Calculated properties

We ran r²SCAN on lanthanum indium sulfide (La5InS8) [I-4, no. 82] and found that its gap slope with pressure is -76.8 meV/GPa, its calculated gap slope with log volume is 5.08 eV, its calculated least direct gap slope with log volume is 3.65 eV and its hydrostatic bulk modulus is 66.2 GPa.
When C22H34Co2N2O20 [P-1, no. 2] is calculated with r2SCAN+rVV10, the electrons per atom (filled shells, N 2p) is 3.1, the band centre from the valence band top (filled shells, N 2p) is -8.36 eV, the electrons per atom (filled shells, H 1s) is 0.5, the band centre from the valence band top (filled shells, H 1s) is -7.65 eV, the electrons per atom (filled shells, Co 3d) is 7.2 and the band centre from the valence band top (filled shells, Co 3d) is -1.96 eV.
We ran r²SCAN on strontium rhodium iridium antimonide (Sr2RhIr3Sb4) [P-4m2, no. 115] and found that its log moment slope with log volume is 4.41 and its hydrostatic bulk modulus is 114 GPa.
When intermetallic Gd3Pt2Tl3 [P-62m, no. 189] is calculated with r²SCAN, the mean Bader charge (Gd) is 1.57 e, the mean Bader charge (Pt) is -1.56 e and the mean Bader charge (Tl) is -0.53 e.
We ran r²SCAN on sodium copper tin sulfide (Na2Cu2SnS4) [C2/m, no. 12] and found that its interband ε2 (3 eV) is 1.5 and its interband ε2 (5 eV) is 6.9.
When thallium lanthanum copper fluoride (TlLaCu2F8) [I422, no. 97] is calculated with HSE, the calculated least direct gap is 4.02 eV and the calculated band gap with spin-orbit coupling is 3.98 eV.
When SrCaAs2O7 [P-1, no. 2] is calculated with r2SCAN+SOC, the valence spin splitting is 0.00 meV, the valence spin splitting coefficient α is 0.00 eV Å, the conduction spin splitting is 0.00 meV and the conduction spin splitting coefficient α is 0.00 eV Å.
We ran r²SCAN on intermetallic Fe4CoGa2 [R-3m, no. 166] and found that its interband ε2 (0.5 eV) is 43, its interband ε2 (0.75 eV) is 27, its interband ε2 (1 eV) is 17, its interband ε2 (1.25 eV) is 15, its interband ε2 (1.5 eV) is 17 and its interband ε2 (2 eV) is 17.
When strontium aluminum antimonide (Sr3AlSb3) [Pnma, no. 62] is calculated with r2SCAN+rVV10, the mean electron mass is 0.36 m_e.
We ran r2SCAN+rVV10 on Sb2TeSe2 [Pnma, no. 62] and found that its mean Bader charge (Sb) is 0.83 e, its mean Bader charge (Te) is -0.32 e and its mean Bader charge (Se) is -0.68 e.
When scandium manganese silicide (Sc4Mn4Si7) [I4/mmm, no. 139] is calculated with r²SCAN, the calculated band gap is 0.00 eV.
When magnesium titanium vanadium oxide (Mg30TiVO32) [P4/mmm, no. 123] is calculated with r2SCAN+U, the nearest neighbours (Mg–O) is 2.04 Å, the nearest neighbours (V–O) is 2.10 Å and the nearest neighbours (Ti–O) is 2.11 Å.
When cerium yttrium nitride (Ce2YN3) [Immm, no. 71] is calculated with r²SCAN, the plasma frequency is 2.96 eV, the rms Fermi velocity is 2.63 ×10⁵ m/s, the resistivity times mean free path is 20.6 ×10⁻¹⁶ Ω m², the lowest plasma frequency is 2.93 eV, the highest plasma frequency is 2.99 eV and the resistivity times mean free path along best axis is 18.9 ×10⁻¹⁶ Ω m².
When cesium rubidium tungsten fluoride (Cs2RbWF6) [Fm-3m, no. 225] is calculated with r2SCAN+U, the energy of formation is -2.89 eV/atom.
When iron aluminum silicide (Fe8Al2Si) [C2/m, no. 12] is calculated with r²SCAN, the mean Bader charge (Fe) is -0.30 e, the mean Bader charge (Al) is 1.37 e and the mean Bader charge (Si) is -0.36 e.
When strontium yttrium gold telluride (SrYAuTe3) [P21/m, no. 11] is calculated with r2SCAN+rVV10 shifted to the HSE06 gap, the refractive index at long wavelengths is 2.97, the electronic permittivity is 8.84, the refractive index at 589 nm is 3.44, the birefringence at long wavelengths is 0.096, the birefringence at 589 nm is 0.213 and the onset of direct absorption at 1 per μm is 1.10 eV.
We ran r2SCAN+rVV10 on Sb16Te3 [R-3m, no. 166] and found that its states at Fermi level with spin-orbit coupling is 0.03 per eV per atom.
When C32H28Cl2CuN4 [P-1, no. 2] is calculated with r2SCAN+rVV10, the mean Bader charge (N) is -1.31 e, the mean Bader charge (H) is 0.06 e, the mean Bader charge (Cu) is 1.03 e, the mean Bader charge (C) is 0.12 e and the mean Bader charge (Cl) is -0.65 e.
We ran r²SCAN on ZnGaAl2 [P4/mmm] and found that its volume is 15.8 Å³/atom.
We ran r2SCAN+SOC on C5H7O2Tl [Iba2, no. 45] and found that its r2SCAN gap with the coupling is 3.11 eV.
When terbium tungsten boride (Tb3WB7) [Cmcm, no. 63] is calculated with r²SCAN, the reflectance (450 nm) is 41 %, the reflectance (550 nm) is 42 %, the reflectance (633 nm) is 42 % and the reflectance (650 nm) is 42 %.
We ran r2SCAN+rVV10 on TiBr4 [P21/c] and found that its hole mass (at 10° from [101]) is 3.4 m_e, its hole mass (along b) is 5.5 m_e and its hole mass (at 10° from [10−1]) is 8.8 m_e.
When Pb2Cu(BO3)2 [P21/c] is calculated with r²SCAN, the effective density of valence states at 300 K is 2.5e+20 per cm³, the distance to the next valence band of its spin is 0.00 eV and the distance to the valence top of the other spin is 0.34 eV.
We ran HSE on Sr4N2IBr [R-3m, no. 166] and found that its calculated band gap is 2.88 eV.